DFT results

We ran r2SCAN+rVV10 on a freestanding (001)-oriented monoclinic ZrO$_2$ (P21/c) thin film with a thickness of 6 cation layers (before adsorption) (remark: not checked against measurements) and found that its surface stress component parallel to the 5.13 Å lattice vector (positive = tensile) is 2.81 N/m, its tension-positive surface stress at right angles to the cell's 5.13 Å side is 4.39 N/m and its shear surface stress along the 5.13 Å cell edge (absolute value) is 5.26 N/m.